Computed values

monoclinic (P21/c) HfO2 with Y on 6.25% of the cation sites and V on 6.25% of the cation sites (stress-free, one quasi-random Hf28Y2V2O64 cell) was studied in LDA (remark: not checked against measurements), where its theoretical VBM–CBM gap (counting any defect levels) equals 1.7 eV.
A Hf atom (bonded to 5 O at 1.97 to 2.20 Å; 2.0 Å from the defect's centre; 1.8 Å into the monoclinic HfO2 from the interface) at an O vacancy (charge -2; 3.5 Å into the monoclinic HfO2 from the interface) in a stack of monoclinic HfO2(001) on amorphous SiO2 was studied in HSE06 (remark: one small model of the interface), where its ground-state IAO charge of Hf equals 1.03 e.
A Ga atom (bonded to 5 O; 3.05 Å from the defect) at interstitial H (charge -1; as H on metal; nearest metals Ga at 1.6 Å, In at 2.1 Å, Ga at 3.0 Å, Ga at 3.0 Å and Ga at 3.3 Å) in amorphous InGaO_x (In/Ga = 1/5) was studied in HSE06 on r2SCAN geometries (remark: such values missed their lab check; a learned potential made the glass; usually not the lowest form at this charge), where its ⁷¹Ga QCC (C_Q) equals 23.9 MHz.
Within LC-ωPBE-D3(BJ)/SMD//B3LYP-D4, rupture of the In-N linkage in the InCl2(H2O)-NHIn(OH)2(H2O) cluster (a model of InN) by H2O2 with its O-O bond intact, in water (3 further explicit waters, etchant at 1 mol/L, a path on which the metal first binds the new group) (remark: this method missed its lab check; the change with temperature is unreliable; the metal has fewer neighbors than in many solids, so may react far more easily than its film; the metal may hold too few waters; ωB97M-V's barriers on metals are below measured ones; forms with a further bridge, which can be much lower, were left out) is found to have a per-bond log10 TST rate (rate in s⁻¹) for 1 M etchant at T = 80 °C of 3.2.
Within r²SCAN, an O atom (bonded to 2 In, 1 Ga and 1 Zn; to 1 In, 1 Ga and 2 Zn without the defect; 3.95 Å from the defect) at interstitial H (charge +1; as a hydroxyl; nearest metals Zn at 2.3 Å, In at 2.6 Å, Ga at 2.8 Å, Zn at 2.9 Å and Ga at 2.9 Å) in amorphous InGaZnO_x (In/Ga/Zn molar ratio 1/3/2) (remark: not checked against measurements; a learned potential made the glass; includes a lasting rearrangement of the glass; without the cell's charged background, about 0.2 eV higher per unit of positive charge; with the core hole its sign may differ) is found to have an initial-state oxygen 1s core-electron binding energy minus its mean value in the film without defects of 0.39 eV and an initial-state O 1s core-level shift (CLS) from the same atom's binding energy in the pristine structure of 0.41 eV.
Ca on Ga's site next to Sn on Ga's site in β-Ga2O3 in C2/m (in its lowest form at each charge) was studied in DD-r2SCAN (remark: the supercell may bias an open shell's anisotropy; not checked against measurements), where its biaxial strain coefficient of the formation energy ((001) plane, tensile strain positive) in charge state +1, Fermi energy at the valence-band maximum equals -335 meV/% and its linear coefficient of E_f(ε) for uniaxial stress in the [100] direction, ε > 0 in tension, charge state +1, εF at the VBM equals -68 meV/%.
gaseous Se(OiPr)2⁺ (doublet, cation of: diisopropoxoselenium) was studied in ωB97X-D3(BJ), where its Hirshfeld partial charge on selenium equals 0.64 e, its Hirshfeld charge on each isopropoxo ligand equals 0.18 e, its integrated spin density on the Se atom (Hirshfeld partitioning) equals 0.63, its lowest Hirshfeld spin population on one isopropoxo ligand equals 0.17 and its highest Hirshfeld spin population on one isopropoxo ligand equals 0.19.
The band of the C-C stretch of CH3 bonded to C (the 3rd highest in wavenumber of 3 such; 2 modes per cell) at the reacting site after the step O-H* + Mo(NtBu)2(NMe2)2 → O-Mo(NtBu)2(NMe2)* + HNMe2 on SiO2(101) (α-cristobalite, 4.9 single silanols/nm²) (1.6 nm² cell) was studied in GGA-PBEsol (remark: not checked against measurements; the product may have lower forms; rough, from few k-points), where its integrated IR absorption intensity per cell, summed over both in-plane polarisations equals 48 km/mol.
Within optB88-vdW//rev-vdW-DF2, splitting of CH2CCC* into CH2C* + C2* on the mixed cobalt/silicon-terminated CoSi2(110) surface (remark: not checked against measurements) is found to have a reaction energy relative to isolated adsorbed species, without coadsorbate interactions of 0.60 eV.
GB diffusion of Nb in the Σ5 (210)[001] symmetric tilt GB of fcc Ir was studied in GGA-PBEsol (remark: the same calculation in r2SCAN missed its lab check; may depend on the cell's width), where its [1-20] diffusion activation energy, migration plus any defect formation equals 3.33 eV, its activation energy difference relative to bulk diffusion, along the easiest direction equals -1.51 eV and its activation energy in the easiest direction minus the bulk value, plus the segregation energy equals -1.78 eV.
Within r2SCAN on HSE06 geometries, the complex formed by the fluorine interstitial and gallium on the zirconium site in monoclinic zirconia in P2_1/c (charge -1, spin 1/2, about C1 symmetry, nucleus: O with 3 Zr at 2.06 to 2.14 Å, 2.49 Å from the atom with the most spin) (remark: this charge is never the stable one) is found to have a ¹⁷O nuclear quadrupole coupling e²Qq/h of -0.86 MHz and a ∫(ρ↑ − ρ↓) dV over the atom's Voronoi cell of 0.042 electrons.
Within r2SCAN+rVV10, the etch step (*N)2SiF2 + HF(g) + H2O(g) → (*N)SiF3 + *NH + H2O(g) (HF breaking the Si-N back bond, with H2O as the proton's relay; once the site has reacted with 1 HF) on amorphous Si3N4 with 4.3 NH2 and 4.3 NH per nm² (at the Si that starts bonded to F at 1.59, F at 1.60, N at 1.71 and N at 1.73 Å, whose 1.71 Å bond breaks, 1.16 nm² cell) (remark: its edge-sharing tetrahedra may be unusually reactive; one patch of a glass that a learned potential made; one site of one small amorphous model; the surface is metastable, as it has a lower form) is found to have a highest occupied eigenvalue of the reacted slab, referenced to the vacuum level, with no gas-phase products present of -4.94 eV, a lowest unoccupied eigenvalue of the reacted slab, referenced to the vacuum level, with no gas-phase products present of -1.05 eV and a change in perpendicular dipole moment per cell from the starting surface to the end of the step (positive towards the vacuum, any evolved gas removed) of 0.04 e Å.